When the reaction Si-H* + AsH3 → Si-AsH2* + H2 on Si(100)-(2×1) with H-Si-Si-H surface dimers (one H per dimer atom) (1.18 nm² cell) is calculated with r2SCAN+rVV10, the bond distance of the new As-Si bond in the final state is 2.38 Å.